InP, indium-site lanthanum (La<sub>In</sub>), neutral
functional: HSE06
remark: from a small supercell, whose images affect the defect strongly
on-site force constant of La (in any direction): 8.8 eV/Å²

zinc-blende GeSi in F-43m, La on Ge's site, ordered model, charge -1, La relaxed off the site, like an interstitial beside a vacancy
functional: HSE06
remark: from a small supercell, whose images affect the defect strongly; rough, as an atom is too loosely held to be harmonic
on-site force constant of La (softest direction): 4.7 eV/Å²
on-site force constant of La (intermediate direction): 5.6 eV/Å²
on-site force constant of La (stiffest direction): 13.3 eV/Å²

zinc-blende GaAs in F-43m, La on Ga's site, neutral, La relaxed off the site
functional: HSE06
remark: from a small supercell, whose images affect the defect strongly; rough, as an atom is too loosely held to be harmonic
on-site force constant of La (softest direction): 2.5 eV/Å²
on-site force constant of La (intermediate direction): 13.2 eV/Å²
on-site force constant of La (stiffest direction): 13.2 eV/Å²

C in Fd-3m, substitutional lanthanum (La<sub>C</sub>), charge -1
functional: PBEsol
remark: from a small supercell, whose images affect the defect strongly
on-site force constant of La (in any direction): 33.0 eV/Å²

m-HfO<sub>2</sub>, hafnium-site lanthanum (La<sub>Hf</sub>), charge -1
functional: r2SCAN
on-site force constant of La (softest direction): 17.1 eV/Å²
on-site force constant of La (intermediate direction): 21.7 eV/Å²
on-site force constant of La (stiffest direction): 25.1 eV/Å²